DFT results

| compound | method | electron barrier from the lower sheet into the upper [eV] |
|---|---|---|
| BiOBr/MoTe2 van der Waals heterostructure | r2SCAN+rVV10 with HSE06 band edges | -1.125 |
| SbI3/MoTe2 van der Waals heterostructure | r2SCAN+rVV10 with HSE06 band edges | -0.307 |
| PtTeS/Mo0.75W0.25Se2 van der Waals heterostructure | r2SCAN+rVV10 with HSE06 band edges | -1.358 |
| PtSSe/SiH van der Waals heterostructure | r2SCAN+rVV10 with HSE06 band edges | -1.238 |